First-principles data

Compound & Symmetry & Case & Functional & Remark & Result \\
\hline
Ca5Ga2P4 & Cmce & - & OFR2 & - & N(E) within ~0.4 eV of E$_F$ 0.197 states/eV per atom \\
Ga$_7$AlSe$_5$S$_3$ & No. 156 & sheared by +2.25% between the [1$\bar{1}$00] and [11$\bar{2}$0] axes & HSE06+D3 & - & theoretical bandgap energy 2.0 eV \\
UCu$_2$Sn$_2$ & No. 129 & - & PET-OMat-S (machine-learned potential) & - & cell volume per atom 21 Å3/atom \\
SnVMoS$_6$ & No. 156 & at a pressure of 1 GPa & rev-vdW-DF2 & - & net magnetization 0.1 μ_B/atom \\
Sc$_4$P$_3$S & No. 65 & +0.8% (100) biaxial strain & DFT-r2SCAN & - & cell volume per atom 19 Å3/atom \\
LaSiO & C2/m & - & DFT-r2SCAN & - & cell volume per atom 20 Å3/atom \\
Hf3Zr2SSe9 & P3m1 & - & HSE06+D3(BJ) & - & theoretical bandgap energy 1.0 eV \\
Mg$_2$AgGaSeS$_3$ & No. 8 & - & DFT-HSE06 & - & cell volume per atom 23 Å3/atom \\
Mg$_3$RuPd$_2$InGa$_2$ & No. 38 & - & PET-MAD-S 1.6 (machine-learned potential) & - & formation energy -0.5 eV/atom \\
CoCu$_4$Al$_7$ & No. 35 & - & rSCAN & doubtful: it includes the strain energy of another functional's geometry & formation energy -0.1 eV/atom \\
MgHg2Zn2Se5 & R3m & on the lattice of CdHg2Zn2Se5 & r²SCAN+rVV10 & - & theoretical bandgap energy 0.3 eV \\
titanium(III) phosphide & No. 225 & - & GAM & - & N(E) within ~0.2 eV of E$_F$ 0.625 states/eV per atom; Fermi velocity averaged over the Fermi surface 5.313 10⁵ m/s; G$_{VRH}$ 77.87 GPa; Young's modulus (Voigt–Reuss–Hill average) 194.9 GPa; single-crystal elastic constant C11 326.2 GPa; single-crystal elastic constant C12 32.72 GPa \\
HfV$_3$O$_6$ & No. 148 & - & DFT-HSE06 & - & theoretical smallest direct gap 2.308 eV \\
Na$_2$PbBr$_4$ & No. 12 & - & PET-MAD-S 1.6 (machine-learned potential) & without LO-TO splitting & top zone-centre optical mode 171 1/cm \\
delafossite copper indium oxide & No. 166 & -0.5% [1$\bar{1}$00] uniaxial strain & DFT-PBEsol & - & min. optical phonon freq. at Γ (imag. as negative) 124.7 1/cm \\
Cd$_6$Cu & No. 148 & - & DFT-HSE06 & - & N(E) within ~0.2 eV of E$_F$ 0.254 states/eV per atom \\
ScHf$_2$Fe$_9$ & No. 166 & +1.5% (0001) biaxial strain & PET-OMat-S (machine-learned potential) & - & E(ε) − E(0) 4.697 meV per atom; mean in-plane normal stress in the tension-positive convention 3.647 GPa \\
MgZn$_5$Se$_2$Te$_4$ & No. 156 & +1.2% (0001) biaxial strain & DFT-r2SCAN & - & cell volume per atom 28 Å3/atom \\
TiTa2SnC4 & R3m & - & DFT-r2SCAN & - & formation energy -0.2 eV/atom \\
CaCoSb$_2$ & No. 129 & at a pressure of 6 GPa & DFT-r2SCAN & - & N(E) within ~0.2 eV of E$_F$ 0.505 states/eV per atom; degree of spin polarisation around E$_F$ -2.38 %; maximum spin magnetic moment on a single atom 0.872 μ_B; atomic orbital magnetic moment (most magnetic element) 0.043 μ_B \\
C$_3$H$_6$N$_8$O & No. 14 & at a pressure of 2 GPa & r²SCAN+rVV10 & - & theoretical smallest direct gap 3.257 eV \\
IrCo$_5$Al$_6$ & No. 65 & - & DFT-PBEsol & without LO-TO splitting & top zone-centre optical mode 432 1/cm \\
C$_{22}$H$_{18}$N$_2$O$_2$S$_4$ & No. 14 & - & DFT (LDA) & - & theoretical bandgap energy 1.1 eV \\
Ir$_2$Ni$_2$GeSi & No. 99 & - & MACE-MPA-0 (machine-learned potential) & - & bulk modulus K 222 GPa \\
Sr2SeTe & P4/nmm & - & DFT-HSE06 & - & cell volume per atom 40 Å3/atom \\
MgSc$_4$Al$_5$ & No. 123 & +1.5% (001) biaxial strain & DFT-r2SCAN & - & lattice constant a 3.238 Å; length of lattice vector c 18.36 Å; density 2.924 g/cc; mean nearest-neighbour (NN) spacing 2.926 Å; shortest Mg nearest-neighbour distance 2.871 Å; distance from Mg to its farthest first-shell neighbor 3.238 Å \\
Sn$_4$Pb$_2$S$_3$Te$_3$ & No. 6 & - & DFT-PBEsol & - & formation energy -0.4 eV/atom \\
Zr$_2$CrAg & No. 123 & -1% (001) biaxial strain & rSCAN & - & N(E) within ~0.2 eV of E$_F$ 0.952 states/eV per atom; Fermi velocity averaged over the Fermi surface 3.190 10⁵ m/s \\
TiCuB & No. 63 & - & AM05 & - & theoretical bandgap energy 0.0 eV \\
C$_{12}$H$_{20}$CoN$_2$O$_{12}$ & No. 12 & at a pressure of 1.5 GPa & DFT-HSE06 & - & maximum spin magnetic moment on a single atom 2.760 μ_B \\
AlMo$_8$ & No. 139 & - & PBEsol+DMFT & - & largest screened d-shell local moment in the paramagnetic phase 0.050 μ_B; max. d-shell μ$_{inst}$ 1.749 μ_B; quasiparticle mass enhancement 1.095 \\
InGa3As2Bi2 & Pmm2 & - & DFT (LDA) & - & N(E) within ~0.2 eV of E$_F$ 0.069 states/eV per atom \\